{"formula": "In5As3SO2", "sg": "Pmm2, no. 25", "case": "-1.6% uniaxial deformation along [100]", "xc": "DFT (r2SCAN)", "E(ε) − E(0) [meV per atom]": 1.727, "uniaxial stress (tension positive) [GPa]": -1.329}